DFT results

crystal  symmetry  theory  maximum magnetic moment on an individual atom [Bohr magnetons]  saturation magnetisation μ_0M_s [T]  energy by which FM order is favored over the best competing order [meV per magnetic atom]
LiBi2FeS5  P2/m  r2SCAN meta-GGA  3.41  0.00  -495